Calculated properties

Ag2HfSe3 (Imm2)
functional: r²SCAN
ΔH_f: -0.70 eV per atom

Cd4SnSiO8 (P2/m)
functional: SevenNet-0 (machine-learned potential)
ΔH_f: -1.49 eV per atom

Y6In2GaP3 (C2/m)
functional: r²SCAN
ΔH_f: -1.18 eV per atom

Ti3B2 (P4/mbm)
functional: PBEsol
ΔH_f: -0.63 eV per atom

Ga1 N6 Y5 (No. 10)
functional: HSE06
ΔH_f: -1.45 eV per atom

Ca1 Ni3 Zn2 (No. 191)
functional: PET-OMat-S (machine-learned potential)
ΔH_f: -0.28 eV per atom

LiInSi2O6 (C222)
functional: r²SCAN
ΔH_f: -2.60 eV per atom

Pb3 Se5 Zn2 (No. 160)
functional: optB88-vdW
ΔH_f: -0.60 eV per atom

Cs2 I4 Te1 (No. 139)
functional: PET-MAD-S 1.6 (machine-learned potential)
ΔH_f: -1.25 eV per atom

Mo1 Si8 V1 W2 (No. 65)
functional: r²SCAN+SOC
ΔH_f: -0.36 eV per atom

Au2 V1 (No. 139)
functional: r²SCAN
remark: not the ground state
ΔH_f: -0.13 eV per atom

Li1 Ni7 (No. 225)
functional: PBEsol
ΔH_f: -0.01 eV per atom

Hg2Te2SeS3 (Cm)
functional: MACE-MPA-0+D3(BJ) (machine-learned potential)
remark: doubtful: it relaxed to a cell whose proportions differ from the given one's by over 8%
ΔH_f: -0.09 eV per atom

Cd3 Mg2 S1 Se4 (No. 44)
functional: vdW-DF2
ΔH_f: -0.97 eV per atom

Pd1 Pt2 S5 Te1 (No. 8)
functional: vdW-DF-cx
ΔH_f: -0.40 eV per atom

Zn2In3GaO8 (R-3m)
functional: optB88-vdW
remark: doubtful: it includes the strain energy of another functional's geometry
ΔH_f: -1.73 eV per atom

MgZn5Te6 (P3m1)
functional: AM05
remark: doubtful: it includes the strain energy of another functional's geometry
ΔH_f: -0.45 eV per atom

Pb1 S4 Sb2 (No. 166)
functional: r²SCAN+rVV10
ΔH_f: -0.42 eV per atom

Mo3 S4 Se4 W1 (No. 1)
functional: PET-MAD-S 1.6+D3(BJ) (machine-learned potential)
ΔH_f: -0.89 eV per atom

Hf1 S1 Se5 V2 (No. 156)
functional: rVV10
ΔH_f: -0.89 eV per atom

C4 Cu1 Ga1 N4 (No. 215)
functional: vdW-DF-cx
remark: doubtful: it includes the strain energy of another functional's geometry
ΔH_f: 0.45 eV per atom

Ca1 S2 Y1 (No. 123)
functional: PBEsol
ΔH_f: -2.16 eV per atom

Be1 Mg1 Se2 (No. 115)
functional: LDA
ΔH_f: -0.96 eV per atom

Cl3 F3 Ra1 Sn1 (No. 1)
functional: rev-vdW-DF2
remark: doubtful: it includes the strain energy of another functional's geometry
ΔH_f: -2.42 eV per atom

Br6 Ca1 K2 Pb1 (No. 146)
functional: SCAN
remark: doubtful: it includes the strain energy of another functional's geometry
ΔH_f: -1.89 eV per atom

Hg1 Se1 Te3 Zn3 (No. 38)
functional: MS0
ΔH_f: -0.40 eV per atom

Li1 Pt1 Sc1 Si1 (No. 216)
functional: PBEsol
ΔH_f: -0.96 eV per atom

Mg1 Nb1 Zn2 (No. 225)
functional: BEEF-vdW
ΔH_f: 0.12 eV per atom

Ag1 C1 Ir1 Y2 (No. 123)
functional: PBEsol
ΔH_f: -0.56 eV per atom

BaSiSe3 (C2/m)
functional: r²SCAN+rVV10
remark: doubtful: it includes the strain energy of another functional's geometry
ΔH_f: -1.32 eV per atom

Ag2 Ba2 Lu2 S5 Se1 (No. 8)
functional: PBEsol
ΔH_f: -1.61 eV per atom

Nb3Ru4Cu (I4/mmm)
functional: SevenNet-l3i5 (machine-learned potential)
ΔH_f: -0.20 eV per atom